With r2SCAN, we obtain for La3Fe2Al3 (space group C2/m) a lanthanum 5d occupation number per atom of 2.3, a mean energy of the filled lanthanum 5d states measured from the Fermi level of -1.95 eV, a lanthanum 4f occupation number per atom of 0.2, a mean energy of the filled lanthanum 4f states measured from the Fermi level of -1.25 eV, an iron 3d occupation number per atom of 6.8 and a mean energy of the filled iron 3d states measured from the Fermi level of -2.29 eV.

With r2SCAN, we obtain for MoNpKO6 (space group P-31c) a net magnetization of 0.22 μ_B/atom.

With r2SCAN, we obtain for potassium hexafluorotechnetate(IV) (K2TcF6) (space group P-3m1) a m_e* (∥ ab) of 20 mₑ.

Calculations on TmNi4B (space group P6/mmm) with r2SCAN yield a bulk modulus of 181 GPa.

With r2SCAN, we obtain for Cu3BaSi2 (space group C2/m) a width of the energy range where the principal components of Re ε differ in sign of 0.00 eV and an absorptive part ε_2 of the interband dielectric function averaged from 800 to 2500 nm of 27.

Calculations on KCuPO4 (space group P21) with r2SCAN yield a net magnetization of 0.00 μ_B/atom.

Calculations on FeMnTiHf (space group F-43m) with r2SCAN yield an average QTAIM charge of Hf of 1.06 e, an average QTAIM charge of Ti of 1.11 e, an average QTAIM charge of Mn of -0.93 e and an average QTAIM charge of Fe of -1.24 e.

With r²SCAN+SOC, we obtain for NbKSe2 (space group P63/mmc) a valence-band spin splitting of 0.00 meV, a valence-band spin-splitting strength α_v of 0.00 eV Å, a spin splitting of the conduction band of 0.00 meV and a spin-splitting parameter α of the conduction band of 0.00 eV Å.